Simulation summary

trigonal In2La3Zn(10-10) slab (space group P-3m1), 9.4 Å film; r2SCAN+D3(BJ)+SOC; density of states within about 0.2 eV of the Fermi level: 0.812 states/eV per atom
monoclinic Ag3Au2Pd2 (space group C2/m); HSE06; density of states within about 0.2 eV of the Fermi level: 0.240 states/eV per atom
CaPd2Sn, (100)-oriented slab, about 8 Å thick (on the ordered crystal's own axes), with Al for the outermost Sn; HISS; density of states within about 0.2 eV of the Fermi level: 0.370 states/eV per atom
AgAuSc, (110)-oriented slab, about 7 Å thick, with Cu for the outermost Ag; GGA-PBEsol; density of states within about 0.2 eV of the Fermi level: 0.712 states/eV per atom
hexagonal Al3Ge2Mg3Pd (space group P-62m); MS-PBEl; density of states within about 0.2 eV of the Fermi level: 0.185 states/eV per atom
tetragonal Co4Ge6Zr(001) slab (space group I-42m), 12.8 Å film; r2SCAN+rVV10; density of states within about 0.2 eV of the Fermi level: 0.413 states/eV per atom
tetragonal CaLa4Mg5(101) slab (space group P4/mmm), 15.4 Å film; HSE06; density of states within about 0.2 eV of the Fermi level: 0.796 states/eV per atom
hexagonal Mg2Tl(10-10) slab (space group P-62m), 14.1 Å film; HSEsol (remark: doubtful); density of states within about 0.2 eV of the Fermi level: 0.264 states/eV per atom
HfMn2P2, (100)-oriented slab, about 8 Å thick (on the ordered crystal's own axes); GGA-PBEsol; density of states within about 0.2 eV of the Fermi level: 0.907 states/eV per atom; spin polarisation near the Fermi level: -26.75 %; largest spin moment on one atom: 1.793 μB
CuRh3Zn2, (010)-oriented slab, about 13 Å thick ({110} on the underlying cubic axes); r²SCAN; density of states within about 0.2 eV of the Fermi level: 1.139 states/eV per atom
orthorhombic MgZr3(001) slab (space group Pmmn), 11.0 Å film; GGA-PBEsol; density of states within about 0.2 eV of the Fermi level: 1.003 states/eV per atom
tetragonal Al2AuBaGe(100) slab (space group I4mm), 6.6 Å film; SOGGA; density of states within about 0.2 eV of the Fermi level: 0.459 states/eV per atom
tetragonal MoZr5 (space group P4/mmm); r2SCAN+SOC; density of states within about 0.2 eV of the Fermi level: 1.498 states/eV per atom
CaPtPdIn (space group F-43m), (110) surface, 7.1 Å film; r2SCAN-L; density of states within about 0.2 eV of the Fermi level: 0.420 states/eV per atom
BaRhZn2 (space group R3m); HSE06; density of states within about 0.2 eV of the Fermi level: 0.376 states/eV per atom; mean Fermi velocity: 5.094 10⁵ m/s
cubic Cs2I6Ta(111) slab (space group Fm-3m), 19.7 Å film; r²SCAN; density of states within about 0.2 eV of the Fermi level: 1.116 states/eV per atom
monoclinic Ni2PdSn4(001) slab (space group C2/m), 10.1 Å film; r2SCAN+rVV10; density of states within about 0.2 eV of the Fermi level: 0.537 states/eV per atom
monoclinic In3S2Se2(110) slab (space group C2/m), 3.7 Å film; LDA; density of states within about 0.2 eV of the Fermi level: 0.704 states/eV per atom
cubic AlMoTiW(110) slab (space group F-43m), 6.6 Å film; r²SCAN; density of states within about 0.2 eV of the Fermi level: 0.749 states/eV per atom
monoclinic AlBMn(010) slab (space group C2/m), 7.3 Å film; r²SCAN; density of states within about 0.2 eV of the Fermi level: 0.370 states/eV per atom; spin polarisation near the Fermi level: -49.98 %; largest spin moment on one atom: 2.845 μB
trigonal C2HfSb2Sc3(11-20) slab (space group P3m1), 8.4 Å film; HSE06; density of states within about 0.2 eV of the Fermi level: 0.226 states/eV per atom
tetragonal Al4Mn(110) slab (space group I4/m), 13.2 Å film; TASK; density of states within about 0.2 eV of the Fermi level: 0.407 states/eV per atom; spin polarisation near the Fermi level: -15.80 %; largest spin moment on one atom: 3.366 μB
tetragonal AlNb5W4 (space group P4/mmm); BEEF-vdW; density of states within about 0.2 eV of the Fermi level: 0.489 states/eV per atom
tetragonal CoPt2(110) slab (space group I4/mmm), 3.8 Å film; LDA+SOC; density of states within about 0.2 eV of the Fermi level: 1.688 states/eV per atom; largest spin moment on one atom: 1.929 μB; largest orbital moment on one atom, in size: 0.107 μB